Simulation summary

La2NiAu2 (C2/m), (010) surface, 6.0 Å film by DFT-r2SCAN -> specific surface energy 1.12 J m⁻²